Computed values

We ran HISS on chalcopyrite CuGaS2 in I-42d, No. 122 and found that its calculated smallest direct gap is 2.724 eV. Measurements on it find a band gap of 2.4 eV.